Computed values

Within rev-vdW-DF2, dissociation of adsorbed CH$_2$N into adsorbed CH$_2$ and an adsorbed N atom on Ni-terminated δ-Ni$_2$Si(100) (axes b < a < c) (remark: this method missed its lab check) is found to have an E$_{TS}$ − E$_{IS}$, with the adsorbed reactant as initial state of 1.39 eV.
The reaction Si-CH3 + HF → Si-F + CH4 of one molecule with one Si-CH3 bond in hydrogenated a-SiC containing 42 atom % H (Si$_{40}$C$_{44}$H$_{60}$ supercell) (at one 1.89 Å bond picked for a low product, with the attacked Si bonded to 4 C, and the leaving C to 3 H and 1 Si at angles of 104°, 109° and 122° to the bond) was studied in transition-state theory on r2SCAN+rVV10 (remark: not checked against measurements; the glass is a bond-switching model; no tunnelling or back reaction), where its log10 of the frequency factor in s⁻¹ at 900 °C, zero-point term included equals 12.3.
An O atom (neighbours In at 2.10 Å (which has 6 O), In at 2.18 Å (5 O), In at 2.20 Å (6 O), In at 2.22 Å (6 O)) in amorphous In-Zn oxide (In:Zn = 1:1) (defect-free, quenched sample 1, 1 eV broadening, energy scale calibrated to ZnO's measured peak) was studied in r2SCAN with a full core hole (remark: not checked against measurements; a learned potential made the glass), where its O K-edge absorption cross section at the 1st of 2 peaks equals 0.88 Mb and its σ$_{abs}$ at O K-edge peak 2 of 2 equals 1.05 Mb.
Within r2SCAN+rVV10, an m-ZrO$_2$ (001) slab in vacuum (P21/c, 8 cation layers) (bare) (remark: not checked against measurements) is found to have a ⟨M–O⟩ bond length of 2-coordinated surface O atoms of 2.04 angstrom, an average Bader charge of surface O_2c of -1.28 e, a ⟨M–O⟩ bond length of 3-coordinated surface O atoms of 2.07 angstrom, an average Bader charge of surface O_3c of -1.29 e, a ⟨M–O⟩ bond length of 4-coordinated surface O atoms of 2.26 angstrom and an average Bader charge of surface O_4c of -1.38 e.
Within r2SCAN+rVV10, the reaction PhPO3H2 → C6H6O3P* + H* (by C-H scission; PhPO3H2 = phenylphosphonic acid) on bare copper(111) (0.88 nm² cell) (remark: not checked against measurements) is found to have a reaction energy with the products still adsorbed, referenced to the separated reactants of -0.59 eV.
Tetrakis(dimethylamido)zirconium adsorbed on a full inhibitor layer of acetic acid (bound by AcOH + OH* → C2H3O2* + H2O; 3.4 per nm²), less one molecule per cell, on amorphous SiO$_2$ with 4.1 OH per 100 Å² of surface (1.45 nm² cell, gas at 10 Pa) was studied in transition-state theory on ωB97M-V//r2SCAN+rVV10 (remark: not checked against measurements; one patch of a glass that a learned potential made; the slab has a lower form; with estimated vibrations), where its log10 of the fractional coverage of physisorbed or chemisorbed intact molecules in equilibrium with the gas at 250 °C, not counting reactions equals -8.8.
Within r2SCAN ΔSCF on r2SCAN+rVV10 geometries, a Cl atom (bonded to Si; Cl-Si 2.05 Å; one of 2 alike) of intact adsorbed Si2Cl6 on bare C54-TiSi2(001) (coverage 0.64 per nm²) (remark: not checked against measurements; the thin slab distorts; the surface is metastable, as it has a lower form; partly dissociated, with a bond stretched by over 18%; at best metastable, as a reacted form is lower; a bond of the surface opens) is found to have a Cl 2p3/2 initial-state shift vs. Si-bound Cl in Si$_2$Cl$_6$(g), adsorbate-free surface work function added of -0.99 eV.
the gas-phase abstraction TaF5 + CH3 → TaF4 + CH3F was studied in PBE0-D3(BJ)//ωB97X-D3(BJ) (remark: the same calculation in ωB97M-V missed its lab check on activation energies; strong spin-orbit coupling is left out), where its doublet TS enthalpy relative to isolated reactants (T = 298 K) equals 133.5 kJ/mol.
Interstitial Y in diamond cubic Si in Fd-3m (net spin 2 μB at charge +1 and 3 μB at charge 0) was studied in r2SCAN (remark: the spin is unsure), where its ΔQ (+1/0) equals 0.73 amu^½ Å and its maximum displacement of any atom between the q = +1 and q = 0 geometries equals 0.04 angstrom.
Within PBE0-D3(BJ), the gas-phase reaction TiCl3(acac) → TiCl3 + acac (acac: acetylacetonato) is found to have a min. d(Ti-O) to the dissociating ligand, reactant structure of 1.911 angstrom, a largest Ti-O separation between the centre and the leaving ligand in the reactant of 2.011 angstrom, a summed Wiberg-Mayer bond order to the departing ligand of 1.12, a Q$_{Bader}$(L), L = leaving ligand, reactant geometry of -0.54 e and a D$_e$ (frozen fragment geometries) of 488 kJ/mol.
Within PBE0-D3(BJ), the gas-phase reaction SnMe3(vinyl) → SnHMe3 + C2H2 (remark: not checked against measurements) is found to have an enthalpy of activation at 298 K (one step) of 317.8 kJ/mol and a one-step activation entropy at 298 K and 1 bar of 1 J/(mol K).
Within HSE06 on r2SCAN geometries, an O atom (bonded to 3 Ga at 1.83 to 2.19 Å) (the lower in coupling of 2 such) in glassy Ga$_2$O$_3$ (defect-free, quenched sample 3) (remark: such values missed their lab check; a learned potential made the glass) is found to have a ¹⁷O quadrupole coupling C_Q (eQV_zz/h) of 4.49 MHz.
Within optB88-vdW//r2SCAN+rVV10, the reaction Ru(dmbd)(CO)3 → Ru(dmbd)(CO)2* + CO (Ru(dmbd)(CO)3 = tricarbonyl(2,3-dimethylbutadiene)ruthenium) at a full inhibitor layer of acetic acid (bound by AcOH + NH2* → C2H3O2* + NH3; 4.3 per nm²) on NH$_2$/NH-terminated amorphous Si$_3$N$_4$ (4.3 NH$_2$/nm², 4.3 NH/nm²) (1.16 nm² cell) (remark: not checked against measurements; its edge-sharing tetrahedra may be unusually reactive; one patch of a glass that a learned potential made; the slab has a lower form) is found to have a reaction energy from the separated reactants to the separated products of 1.68 eV.
the reactant complex of the gas-phase ligand exchange TaCl5 + Al(C2H5)3 → Ta(C2H5)Cl4 + Al(C2H5)2Cl (singlet) was studied in PBE0-D3(BJ)//ωB97X-D3(BJ) (remark: not checked against measurements), where its enthalpy relative to the separated reactants at 298 K equals -42.8 kJ/mol.
the aqueous cleavage of the Si-H bond of Si(OSiH3)(SiH3)(OH)-H (a cluster model of silicon with oxygen) by water (3 further explicit waters, in pure water, associative path) was studied in r2SCAN-D4/SMD//B3LYP-D4 (remark: this method missed its lab check; the change with temperature is unreliable), where its log10(k$_{Eyring}$/s⁻¹) per bond at 80 °C in pure water equals 0.8 and its log10(k$_{Eyring}$/s⁻¹) per bond at 160 °C in pure water equals 1.3.
La3Os in Pnma (r2SCAN structure, axes c < a < b) was studied in r2SCAN+SOC + Boltzmann transport with a constant mean free path (remark: the same calculation in r2SCAN missed its lab check), where its ordinary low-field Hall coefficient R$_H$ for B ∥ a at 295 K (negative for electrons) equals -8.86 ×10⁻¹⁰ m³/C, its low-field Hall coefficient R$_0$ for H ∥ b at T = 295 K equals -3.41 ×10⁻¹⁰ m³/C, its low-field ordinary Hall coefficient R$_H$ at 295 K for B ∥ c equals -6.19 ×10⁻¹⁰ m³/C and its ordinary Hall coefficient R$_0$ in the weak-field limit at 295 K, averaged over directions (negative for electron-like carriers) equals -6.16 ×10⁻¹⁰ m³/C.
A H$_{N}$ center in h-BN was studied in r2SCAN+rVV10, where its number of unpaired electrons (q = +2) equals 0.0, its number of unpaired electrons (q = 0) equals 0.0, its number of unpaired electrons (q = -1) equals 1 and its H local moment for q = -1 (PAW sphere) equals 0.01 μB.
An O atom (bonded to 3 In and 1 Zn; 2.39 Å from the defect) at interstitial H (charge -1; as H on metal; nearest metals Ga at 1.6 Å, In at 2.5 Å, In at 2.8 Å, In at 3.1 Å and Ga at 3.2 Å) in amorphous InGaZnO4 was studied in r2SCAN (remark: such values missed their lab check; a learned potential made the glass; usually not the lowest form at this charge), where its ¹⁷O quadrupole coupling C_Q (eQV_zz/h) equals -2.69 MHz and its electric field gradient asymmetry parameter equals 0.51.
An ordered monolayer of the alcohol C12H26O (R-OH → RO* + H*, R = dodecyl, H* on a surface anion) on adsorbate-free monoclinic HfO$_2$(001) surface (2.53 molecules per nm², 2 per cell) was studied in rev-vdW-DF2 (remark: this kind of calculation missed its lab check; includes a rearrangement of the surface), where its d$_{SAM}$ (top uncoated-surface atom to top adsorbate atom, excl. H) equals 8.2 angstrom.
Within a mean-field microkinetic model on optB88-vdW//rev-vdW-DF2 (worse than guessing on published processes), thermal atomic layer deposition of Ir on Ir(111) from Ir(CH$_2$CHCH$_2$)$_3$ and N$_2$O, with Ir(CH$_2$CHCH$_2$)$_3$ dosed first (doses: 10 Pa for 2 s then 100 Pa for 10 s, with 5 s purges) (remark: this model missed its lab check; the precursor already loosens a ligand as it lands; the model has no sink for the precursor's carbon, so any that stays limits growth; self-limited growth, with solid C favoured) is found to have a net growth per cycle (GPC) of Ir at 200 °C of 1.5 atoms/nm².
A free-standing 0.78 nm thick (001) film of MoSi$_2$ in I4/mmm, #139 (6 atomic layers, both faces Si-terminated and cut 1.29 Å above the next Mo layer, with 9.7 H atoms/nm² adsorbed in an ordered layer on the top face) was studied in r2SCAN, where its vertical distance of hydrogen above the slab's uppermost atom equals 1.49 angstrom and its shortest H–Si adsorbate–substrate distance equals 1.49 angstrom.
Within scalar-relativistic CCSD(T), an isolated neutral Al–S atom pair (lowest electronic state found, relative to the separate atoms) (remark: not checked against measurements) is found to have an interaction potential at an internuclear distance of 0.125 Å of 10569.0 eV, an interaction potential at an internuclear distance of 0.15 Å of 7760.4 eV, an interaction potential at an internuclear distance of 0.2 Å of 4524.9 eV, an interaction potential at an internuclear distance of 0.25 Å of 2842.4 eV, an interaction potential at an internuclear distance of 0.3 Å of 1907.0 eV and an interaction potential at an internuclear distance of 0.35 Å of 1357.5 eV.
Within HSE06 on r2SCAN geometries, a Zn atom (neighbours O at 1.93, 2.03, 2.05 and 2.10 Å; H at 1.76 Å; nearest metal In at 3.02 Å; 1.76 Å from the defect) at interstitial H (charge 0; as H on metal; nearest metals Zn at 1.8 Å, Zn at 1.8 Å, In at 3.0 Å, In at 3.1 Å and Zn at 3.2 Å) in amorphous In-Zn oxide (In:Zn = 1:2) (remark: a learned potential made the glass; the structure isn't a minimum in HSE06; the isotropic part lacks core polarization; this form is never the stable one in HSE06) is found to have an A$_{iso}$(⁶⁷Zn) of -42.1 MHz, a ⁶⁷Zn hyperfine principal value (smallest in magnitude) of -27.4 MHz, a zinc-67 principal hyperfine parameter A of intermediate magnitude of -42.0 MHz and a ⁶⁷Zn hyperfine principal value (largest in magnitude) of -56.9 MHz.
dissociative electron attachment to gas-phase MoCl$_3$I yielding Cl⁻ and MoCl$_2$I was studied in B2GP-PLYP-D3(BJ)//ωB97X-D3(BJ) (remark: not checked against measurements), where its 0 K thermochemical threshold energy equals 0.07 eV.
HfO$_2$ (polar orthorhombic Pca2₁) doped with In on 18.8% of the cation sublattice and charge-balanced by vacancies on 4.69% of O sites (stress-free, one quasi-random Hf26In6O61 cell, single domain, axis 1 the long one and 3 along the polarization as counted from fluorite) was studied in PBEsol (remark: not checked against measurements), where its e31 equals -0.26 C/m², its e32 equals -0.40 C/m², its e15 equals 0.10 C/m² and its e24 equals 0.84 C/m².
the dissociative attachment of a free electron to ZnH(OH) (gas phase, products Zn(OH)⁻ and H) was studied in B2GP-PLYP-D3(BJ)//ωB97X-D3(BJ) (remark: not checked against measurements), where its 0 K thermochemical threshold energy equals 1.86 eV.
Within r2SCAN+rVV10, one CO molecule in hydrogenated amorphous silicon carbonitride (SiCN:H) with 39% H (modelled as Si36N22C28H54) (remark: not checked against measurements; the glass is a bond-switching model; for the intact gas, which may also react with the glass; in some cells the gas only turns or shifts at the saddle) is found to have a median of E$_{TS}$ − E$_{gas}$ for permeation over 5 cells (TS: highest point of the easiest path through the glass, gas: free-gas reference state) of 0.37 eV, a permeation activation energy E$_P$ including zero-point energy (highest point of the easiest path across the glass, gas-phase reference, 5-cell median) of 0.41 eV, a median diffusion barrier over 5 cells (highest point on the lowest-barrier path through the glass, relative to the lowest-energy site) of 0.56 eV and an activation energy for diffusion with ZPE correction (peak of the most favourable route through the glass, measured from the lowest-energy site, median across 5 cells) of 0.56 eV.
Within r2SCAN+rVV10, one Kr atom in amorphous silicon oxycarbide with 9% C and no H (modelled as Si42C10O64) (at one cell's bottleneck, in a ring of 10 Si, 1 C and 9 O atoms, centred 2.31 Å from the nearest atom of the undisturbed glass, closest contact Kr to O 2.62 Å) (remark: not checked against measurements; the glass is a bond-switching model) is found to have an energy barrier for permeation from the gas phase to the highest saddle point on the most favourable path through the glass of 1.36 eV, a diffusion energy barrier ΔE$_{diff}$ (top of the easiest pathway through the glass, with the lowest-energy site as zero) of 1.70 eV and a change in the permeation barrier due to zero-point motion of 0.02 eV.
Within r2SCAN+rVV10, the reaction H(g) → H(surface) on originally pristine wurtzite-type ZnO(10$\bar{1}$0) surface carrying 17.9 H adatoms per nm² (1.34 nm² cell) (remark: not checked against measurements; a rebuilt layer, which a real surface needn't reach) is found to have an average reaction energy from zero to this coverage of -2.49 eV.
Within CCSD(T)//ωB97X-D3(BJ), the gas-phase dissociative ionization e⁻ + AlCp → Al⁺ + Cp + 2 e⁻ (remark: not checked against measurements) is found to have a 0 K thermochemical threshold energy of 9.98 eV.
Within scalar-relativistic r2SCAN, an isolated neutral Rb–Pt atom pair (lowest electronic state found, classical scattering by the repulsive part of the potential, Pt striking Rb at rest, by laboratory energy) (remark: not checked against measurements) is found to have a nuclear stopping power per unit atomic number density at 328 eV of 694 eV Å², a nuclear stopping power per unit atomic number density at 985 eV of 1380 eV Å², a nuclear stopping power per unit atomic number density at 3283 eV of 2660 eV Å² and a nuclear stopping power per unit atomic number density at 9848 eV of 4380 eV Å².
Within PBE0-D3(BJ)/SMD//B3LYP-D4 with no outer waters, the aqueous conversion of [Hf(C6H4O2)(OH)3(H2O)]⁻ (distorted octahedral, singlet, ligand bound by 2 phenolic O) to [Hf(C6H4O2)(OH)3]⁻ (trigonal bipyramidal, singlet, ligand bound by 2 phenolic O) (balanced by liquid water; ligand, in any protonation state: catecholate) (remark: not checked against measurements) is found to have a standard Gibbs free energy change at 25 °C of 6.5 kJ/mol.